Formula & Space group & System & Functional & Remark & γ$_{surf}$ [J/m²] \\
\hline
Co3Cu & R-3m & (11-20) surface, 3.7 Å film & r²SCAN+rVV10 & doubtful: it includes the strain energy of another functional's geometry & 2.68 \\
SrPtO$_{3}$(10$\bar{1}$1) slab & No. 148 & 9.2 Å slab & HSE & - & 1.28 \\
CaPdAs$_{2}$(001) slab & No. 63 & 9.3 Å slab & MS-B86bl & doubtful: it includes the strain energy of another functional's geometry & 0.63 \\
Cs$_{2}$CaClI$_{3}$(010) slab & No. 71 & 6.0 Å slab & vdW-DF-C09 & doubtful: it includes the strain energy of another functional's geometry & 0.23 \\
Zr$_{3}$S(110) slab & No. 82 & 15.2 Å slab & r²SCAN+SOC & doubtful: it includes the strain energy of another functional's geometry & 1.58 \\
La$_{2}$PtAl(11$\bar{2}$0) slab & No. 160 & 6.8 Å slab & r²SCAN+rVV10 & - & 1.26 \\
Sc$_{3}$SiTe$_{2}$(010) slab & No. 12 & 18.0 Å slab & HSE12 & doubtful: it includes the strain energy of another functional's geometry & 1.45 \\
Zr$_{2}$Ti$_{3}$Ge$_{4}$(100) slab & No. 14 & 13.0 Å slab & SOGGA & doubtful: it includes the strain energy of another functional's geometry & 2.01 \\
Cd$_{4}$HgS$_{5}$(100) slab & No. 44 & 8.3 Å slab & WC & - & 0.43 \\
MnAu$_{2}$Ag(100) slab & No. 119 & 6.0 Å slab & GGA-PBEsol & - & 1.38 \\
SrMg$_{2}$Ir$_{2}$(100) slab & No. 139 & 8.7 Å slab & GGA-PBEsol & - & 1.26 \\
ScNbCo$_{2}$(110) slab & No. 123 & 6.4 Å slab & PBEsol+SOC & - & 1.77 \\
TaMoN$_{2}$(11$\bar{2}$0) slab & No. 164 & 4.3 Å slab & GGA-PBEsol & - & 2.88 \\
Ca2Cu3O5 & Cmmm & (100) surface, 7.7 Å film & HSE & doubtful: it includes the strain energy of another functional's geometry & 0.96 \\
Fe$_{2}$Al(110) slab & No. 141 & 6.3 Å slab & r²SCAN+rVV10 & doubtful: it includes the strain energy of another functional's geometry & 2.54 \\
LaPb(001) slab & No. 141 & 5.5 Å slab & PET-OMat-S (machine-learned potential) & - & 0.45 \\
BaYBi(100) slab & No. 139 & 9.8 Å slab & PET-OMAD-S (machine-learned potential) & - & 0.58 \\
Ca2LaCu & P4mm & (110) surface, 10.2 Å film & LDA & doubtful: it includes the strain energy of another functional's geometry & 0.68 \\
ZnAl$_{3}$(010) slab & No. 12 & 4.2 Å slab & HSE & doubtful: it includes the strain energy of another functional's geometry & 0.98 \\
BaCaZn & P4/nmm & (110) surface, 10.9 Å film & PET-OMat-S (machine-learned potential) & - & 0.33 \\
Na$_{3}$Bi(10$\bar{1}$1) slab & No. 165 & 10.3 Å slab & LDA & doubtful: it includes the strain energy of another functional's geometry & 0.48 \\
La$_{2}$AuGe(110) slab & No. 225 & 7.9 Å slab & PET-OMat-S (machine-learned potential) & - & 0.68 \\
BaPdGa & P213 & (001) surface, 10.2 Å film & LDA & doubtful: it includes the strain energy of another functional's geometry & 0.93 \\
Sc$_{3}$Zr(11$\bar{2}$0) slab & No. 187 & 4.9 Å slab & r²SCAN+SOC & doubtful: it includes the strain energy of another functional's geometry & 1.38 \\
TiCo$_{2}$Al$_{2}$(11$\bar{2}$0) slab & No. 160 & 6.9 Å slab & r²SCAN & doubtful: it includes the strain energy of another functional's geometry & 1.58 \\
SnSe & I4/m & (110) surface, 12.1 Å film & LDA & doubtful: it includes the strain energy of another functional's geometry & 0.18 \\
YSc$_{4}$Pd$_{5}$(101) slab & No. 123 & 13.0 Å slab & r²SCAN & - & 1.58 \\
TiW(010) slab & No. 67 & 6.8 Å slab & GGA-PBEsol & - & 2.72 \\
YSc$_{2}$S$_{3}$(10$\bar{1}$0) slab & No. 164 & 9.6 Å slab & r²SCAN & - & 1.22 \\
In$_{4}$AlAs$_{2}$Sb$_{3}$(100) slab & No. 44 & 6.6 Å slab & r²SCAN & - & 0.54 \\
La$_{2}$Fe$_{2}$Al$_{2}$C(010) slab & No. 12 & 8.4 Å slab & GGA-PBEsol & - & 1.71 \\
Ga$_{6}$P$_{5}$As(10$\bar{1}$0) slab & No. 157 & 5.8 Å slab & HSE & - & 0.79 \\